Computed values

## tetragonal MgSnSb₂ (I4̄2d)
DFT (PBEsol) results
orientationally averaged effective hole mass (harmonic average): 0.083 m₀

## hexagonal BaHOBr (P6₃mc)
r2SCAN+D3(BJ) results
remark: doubtful
orientationally averaged effective hole mass (harmonic average): 1.997 m₀

## tetragonal ordered RbSr₀.₅Ca₀.₅As (P4̄m2)
r2SCAN meta-GGA results
orientationally averaged effective hole mass (harmonic average): 1.096 m₀
VRH shear modulus G: 9.70 GPa
aggregate Young's modulus Y (VRH): 25.25 GPa
elastic stiffness c11: 42.31 GPa
elastic stiffness c12: 5.20 GPa
elastic stiffness c13: 15.11 GPa

## PtGeSe (P213)
GLLB-SC results
orientationally averaged effective hole mass (harmonic average): 0.261 m₀

## monoclinic RuPS (P2₁/c)
DFT (PBEsol) results
orientationally averaged effective hole mass (harmonic average): 0.678 m₀

## monoclinic Ca₆S₅ (C2/m)
r2SCAN meta-GGA results
remark: doubtful
orientationally averaged effective hole mass (harmonic average): 2.201 m₀

## InS (Pnnm)
vdW-DF3-opt1 results
remark: doubtful: it relaxed to a cell whose proportions differ from the given one's by over 8%
orientationally averaged effective hole mass (harmonic average): 0.334 m₀

## orthorhombic BeMgCdSSe₂ (Pmn2₁), m/n superlattice, m = 2, n = 2
DFT (PBEsol) results
orientationally averaged effective hole mass (harmonic average): 0.392 m₀